Calculated properties

tetragonal (P42/nmc) Hf0.5Zr0.5O2 with Ho on 6.25% of the cation sites and compensating vacancies on 1.56% of the O sites, stress-free, one quasi-random Hf15Zr15Ho2O63 cell
functional: HSE06 on r2SCAN+rVV10 geometries
remark: not checked against measurements; 4f levels left out
highest occupied level relative to that of the polar Pca2_1 phase, aligned at the anions: -0.10 eV
anion-aligned conduction band edge, with the polar Pca21 phase's conduction band edge as zero: 0.81 eV

(Al, W)-codoped t-Hf0.5Zr0.5O2 (P42/nmc) with dopants on 12.5% and 6.25% of cation sites, respectively, zero stress, one Hf13Zr13Al4W2O64 special quasirandom structure (SQS)
functional: HSE06 on r2SCAN+rVV10 geometries
remark: not checked against measurements; the tetragonal cell is distorted, and is tetragonal only on average
highest occupied level relative to that of the polar Pca2_1 phase, aligned at the anions: -0.17 eV
anion-aligned conduction band edge, with the polar Pca21 phase's conduction band edge as zero: 0.36 eV

antipolar Pbca HfO2 co-doped with 12.5% La and 6.25% Si on the cation sublattice and charge-compensated by 3.12% vacancies on the O sublattice, zero stress, one Hf26La4Si2O62 special quasirandom structure (SQS)
functional: HSE06 on r2SCAN+rVV10 geometries
remark: not checked against measurements
highest occupied level relative to that of the polar Pca2_1 phase, aligned at the anions: -0.01 eV
anion-aligned conduction band edge, with the polar Pca21 phase's conduction band edge as zero: -0.12 eV

antipolar orthorhombic (Pbca) ZrO2 with Zn on 6.25% of the cation sites and W on 6.25% of the cation sites, stress-free, one quasi-random Zr28Zn2W2O64 cell
functional: HSE06 on r2SCAN+rVV10 geometries
remark: not checked against measurements
highest occupied level relative to that of the polar Pca2_1 phase, aligned at the anions: 0.00 eV
anion-aligned conduction band edge, with the polar Pca21 phase's conduction band edge as zero: -0.08 eV

monoclinic (P21/c) ZrO2 with N on 1.56% of the anion sites and Cl on 1.56% of the anion sites, stress-free, Zr32O62NCl cell
functional: HSE06 on r2SCAN+rVV10 geometries
remark: not checked against measurements
highest occupied level relative to that of the polar Pca2_1 phase, aligned at the anions: -0.05 eV
anion-aligned conduction band edge, with the polar Pca21 phase's conduction band edge as zero: -0.22 eV

nonpolar orthorhombic Pbcn polymorph of HfO2 at cation fractions of 6.25% Al and 3.12% W, zero stress, one Hf29Al2WO64 special quasirandom structure (SQS)
functional: HSE06 on r2SCAN+rVV10 geometries
remark: not checked against measurements
highest occupied level relative to that of the polar Pca2_1 phase, aligned at the anions: -0.27 eV
anion-aligned conduction band edge, with the polar Pca21 phase's conduction band edge as zero: 0.05 eV

non-polar orthorhombic (Pbcn) HfO2 with Se on 3.12% of the anion sites, Hf32O62Se2 cell at its equilibrium lattice parameters
functional: HSE06 on r2SCAN+rVV10 geometries
remark: not checked against measurements
highest occupied level relative to that of the polar Pca2_1 phase, aligned at the anions: -0.24 eV
anion-aligned conduction band edge, with the polar Pca21 phase's conduction band edge as zero: 0.19 eV

antipolar orthorhombic (Pbca) Hf0.25Zr0.75O2 with Gd on 12.5% of the cation sites and compensating vacancies on 3.12% of the O sites, stress-free, one quasi-random Zr21Hf7Gd4O62 cell
functional: HSE06 on r2SCAN+rVV10 geometries
remark: not checked against measurements; the polar phase is strongly distorted; a more distorted form of the stress-free polar phase is lower; 4f levels left out
highest occupied level relative to that of the polar Pca2_1 phase, aligned at the anions: -0.14 eV
anion-aligned conduction band edge, with the polar Pca21 phase's conduction band edge as zero: -0.08 eV